AgMgPdSr(11-20) slab (R3m, #160), 4.6 Å film by HSE06 (remark: doubtful: it includes the strain energy of another functional's geometry) => surface energy 0.72 J/m2
NiSn2 (Pnma, #62) by HISS => calculated band gap 0.00 eV
TiIr, (010) film, about 8 Å thick ({110} on the underlying tetragonal axes), with Pt for the outermost Ir by r²SCAN => density of states within about 0.2 eV of the Fermi level 1.132 states/eV per atom
PbTe3 (P4/nmm, #129), substitutional Se on the Te site (SeTe) (next to 6 Te), 1 in 24 by vdW-DF => density of states within about 0.4 eV of the Fermi level 0.439 states/eV per atom
Al7P2As5 (Cm), neutral As vacancy (site 4 of 5), 42-atom cell by PBEsol => net spin moment of the cell 1 μB, largest spin moment on one atom 0.073 μB
CdN2Si(010) slab (Pna21, #33), 10.0 Å film by r²SCAN+SOC (remark: doubtful: it includes the strain energy of another functional's geometry) => surface energy 1.92 J/m2
La6NO5(010) slab (C2/m, #12), 10.9 Å film by r²SCAN => surface energy 1.27 J/m2
ordered Mg0.2Hg0.8Te (R3m, #160), neutral Te monovacancy (VTe) (site 4 of 5), 40-atom cell by B1WC => calculated widest gap near the Fermi level 0.732 eV, calculated gap between filled and empty levels 0.732 eV
CuRuZn2(110) slab (Fm-3m, #225), 4.2 Å film by rev-vdW-DF2 => density of states within about 0.2 eV of the Fermi level 0.690 states/eV per atom
Ca2H6Ru(111) slab (Fm-3m, #225), 8.2 Å film by GW (G₀W₀@r²SCAN) => calculated band gap 4.19 eV
Ni2Pd3 (C2/c, #15) by HSE06 => net magnetic moment 0.61 μB/atom
FeHf2Ir (P4/mmm, #123), neutral Fe antisite on the Ir site (FeIr), 32-atom cell by LDA => density of states within about 0.4 eV of the Fermi level 0.714 states/eV per atom, spin polarisation near the Fermi level 26.95 %, largest spin moment on one atom 0.868 μB
RhRu5 (R32, #155), neutral Ru monovacancy (VRu) (next to 2 Rh and 10 Ru), 24-atom cell by r²SCAN => mean outward shift of the defect site's first shell of neighbours -0.021 Å, largest shift of a host atom 0.044 Å
MgCd2ZnS4 (R3m) by PBEsol => bulk modulus 63 GPa
Al8Mn4Y (I4/mmm, #139) by HSE06 => density of states within about 0.4 eV of the Fermi level 0.316 states/eV per atom
CaMgS2, film, in (001) orientation,, about 8 Å thick (on the ordered crystal's own axes), with Cd for the outermost Mg by HISS => ionization energy 6.07 eV
N3Sc2Y(100) slab (P21/m, #11), 11.3 Å film by HSE06 => surface energy 3.06 J/m2
In2Ni9Sc (R-3m, #166), substitutional Nb on the Sc site (NbSc), 1 in 4 by r²SCAN => density of states within about 0.4 eV of the Fermi level 0.931 states/eV per atom, spin polarisation near the Fermi level -34.66 %, net spin moment of the cell 11.33 μB, largest spin moment on one atom 0.468 μB
Co3Fe2PdPt (Cm, #8) by AM05 => calculated band gap 0.00 eV
CrPPd, film, in (10-10) orientation,, about 11 Å thick by PBEsol => lattice constant a 3.543 Å, lattice constant b 6.308 Å, mean distance to the nearest neighbour 2.382 Å, height between the outermost atoms 9.426 Å
NbRhSb(110) slab (F-43m, #216), 8.7 Å film by r²SCAN => surface energy 1.10 J/m2
Ge2IrPd(100) slab (Pmn21, #31), 10.9 Å film by HSE06 => work function 4.64 eV
As4Sc5Se (Immm, #71), neutral Sc monovacancy (VSc) (site 2 of 3), 30-atom cell by vdW-DF3-opt1 => density of states within about 0.4 eV of the Fermi level 0.190 states/eV per atom
AgCu2Ni (P4/mmm, #123), substitutional Al on the Ni site (AlNi), 1 in 8 by r²SCAN => density of states within about 0.4 eV of the Fermi level 0.503 states/eV per atom
CHf2N (Pmm2, #25), substitutional O on the N site (ON) (site 3 of 4), 1 in 8 by MACE-MPA-0 (machine-learned potential) => substitution energy -1.41 eV
AgInMg2Se4 (I-42m, #121) by HSE06 => bulk modulus 49 GPa
CN2NbTi2(100) slab (I4mm, #107), 7.6 Å film by r²SCAN+D3(BJ)-ATM => calculated band gap 0.00 eV
Al2NiPt (Fm-3m, #225) by PBEsol => lowest optical phonon at the zone centre (negative if imaginary) 120.8 cm⁻¹
AgPd6Sb (P4/mmm, #123), neutral O in an interstitial position (O_i), 32-atom cell by r²SCAN => density of states within about 0.4 eV of the Fermi level 0.671 states/eV per atom
PtSrZn (P-62m, #189) by LDA => elastic constant C33 141.3 GPa, elastic constant C44 51.55 GPa, Poisson's ratio (Hill average) 0.313, longitudinal speed of sound in a polycrystal 3.668 km/s, transverse speed of sound in a polycrystal 1.915 km/s, elastic Debye temperature 233.1 K
Ag3Sn(0001) slab (P63/mmc, #194), 4.7 Å film by LDA (remark: doubtful: it includes the strain energy of another functional's geometry) => surface energy 0.95 J/m2
GaMgPdRh (F-43m, #216), neutral Ga antisite on the Pd site (GaPd), 32-atom cell, from the pure elements by r²SCAN => formation energy 2.06 eV